Simulation summary

DFT (PBE) gives AlKNb2O6 [P4/mmm] (using the KScNb2O6 cell parameters) a nearest-neighbor distance averaged over all atoms of 2.163 Å and a mean Al-site bond distance (CN = 12) of 2.822 Å.
DFT (PBEsol) predicts that AlAsIn5P5 [P3m1] has a calculated electronic band gap of 0.46 eV.
AM05 gives HfPdSiW [Pmmm] a calculated electronic band gap of 0.00 eV.
DFT (r2SCAN) gives F12Ni3Rb2Zr [R-3m] a calculated gap between occupied and unoccupied bands at the sampled k-points (may overestimate the band gap, reported as 0 below 0.1 eV) of 2.70 eV.
PET-OMAD-S (machine-learned potential) predicts that monoclinic LiO2Y (uniaxial strain ε = -3.6% along [010]) has an E_strain of 6.670 meV/atom and a uniaxial stress (+ tensile, − compressive) of -4.556 GPa.
WC predicts that Ni2Pd [Immm] (spin-polarized, FM) has a net magnetic moment μ of 0.58 μ_B/atom.
PET-MAD-S 1.6 (machine-learned potential) gives Pd5SiSn [R3m] a wavenumber of the lowest-lying optical phonon at the Brillouin zone centre (negative if imaginary) of 74.78 cm⁻¹.
DFT (PBEsol) gives cubic perovskite cesium lead tribromide (under +1.5% shear between [110] and [001]) a calculated direct band gap of 1.422 eV.